Simulation summary

Si(111) covered with hydrogen except at the reacting site, loss peak (mostly the Si-H stretch of SiH bonded to three Si) in the infrared difference spectrum (after less before, reacting groups only, field normal to the surface, 20 cm-1 line width) of the step B2H6(g) → BH3* + BH3(g) (at two neighbouring top atoms (bare Si and bare Si)), 1.2 nm² supercell
functional: r²SCAN+rVV10
remark: not checked against measurements; the product may have lower forms
per-cell reduction in infrared intensity I_IR, from peak height as a single-line equivalent: 28 km/mol

amorphous ternary oxide containing indium and zinc in a mole ratio of 1 to 2, In atom (bonded to 6 O; to 7 O without the defect; 2.45 Å from the defect) at interstitial H (charge +1; as a hydroxyl; nearest metals Zn at 2.3 Å, Zn at 2.4 Å, In at 2.5 Å, Zn at 2.5 Å and Zn at 2.6 Å)
functional: r2SCAN
remark: not checked against measurements; a learned potential made the glass; without the cell's charged background, about 0.2 eV higher per unit of positive charge; with the core hole its sign may differ
In 1s BE shift (initial state only) vs. mean In BE of the defect-free film: 0.44 eV
change in the atom's initial-state In 1s binding energy on introducing the defect: 0.19 eV

the transition state of the gas-phase protolysis RuCl3F + HF → RuCl2F2 + HCl, singlet path
functional: ωB97X-D3(BJ)
remark: spin-contaminated
length of the developing hydrogen–chlorine bond: 1.48 angstrom
Mayer's bond order for the nascent hydrogen-chlorine bond: 0.58

the reaction SiH2I2* → SiHI2* + H* on Si-terminated tetragonal WSi2(112) precovered with 6.4 Br per nm², 1.24 nm² cell
functional: optB88-vdW//rev-vdW-DF2
remark: the same calculation in rev-vdW-DF2 missed its lab check on clean surfaces' barriers; the layer has a lower arrangement that the search missed; the surface itself rearranges; the layer rearranges into a higher form than its reference, and a lower one may exist
saddle-point energy with respect to the gaseous reactant: 1.23 eV

short-circuited Rh(111)/Hf0.5Zr0.5O2(111)/Rh(111) capacitor with the film in the ferroelectric Pca2_1 phase, 6 cation planes thick, ordered alloy, fcc Rh strained to fit the film, abrupt single-domain model, polarization counted from cubic fluorite, with 1/2 O added for each outermost cation at its top interface, polarized away from the top interface
functional: r²SCAN+rVV10
remark: not checked against measurements
zero-field OOP polarization of the mid-film geometry (ref. cubic fluorite): 26.3 μC/cm2
electric displacement at the centre of the film: 25.0 μC/cm2
out-of-plane lattice strain in the center of the film relative to bulk under the same in-plane strain: 0.1 %
mean out-of-plane polar cation–anion displacement δ_z in the bulk crystal: 0.17 angstrom

Co(CO)4 adsorbed on Al/Co-terminated CoAl(110) precovered with 4.4 H per nm², 0.91 nm² cell
functional: r²SCAN+rVV10//rev-vdW-DF2
remark: the same calculation in rev-vdW-DF2 missed its lab check on clean surfaces; it may split as it lands; an adsorbed state may be short-lived; the slab's lower magnetic state isn't used
weakening of adsorption relative to the clean surface (positive if weaker): 0.16 eV

intermediate of the gas-phase ligand transfer MoCl5 + Al(N(CH3)2)3 → Mo(N(CH3)2)Cl4 + Al(N(CH3)2)2Cl, multiplicity 2, with the old bond retained and the new bond formed
functional: PBE0-D3(BJ)//ωB97X-D3(BJ) (ωB97X-V for some structures)
remark: not checked against measurements
298 K enthalpy referenced to the isolated reactants: -151.4 kJ mol⁻¹

a-In–Ga–Zn–O with cation ratio In:Ga:Zn = 1:1:2, Ga atom (bonded to 4 O; 2.61 Å from the defect) at interstitial H (charge +1; as a hydroxyl; nearest metals Zn at 2.4 Å, Zn at 2.6 Å, Ga at 2.6 Å, In at 2.8 Å and Ga at 2.8 Å)
functional: HSE06 on r²SCAN geometries
remark: such values missed their lab check; a learned potential made the glass
C_Q(⁷¹Ga): -17.7 MHz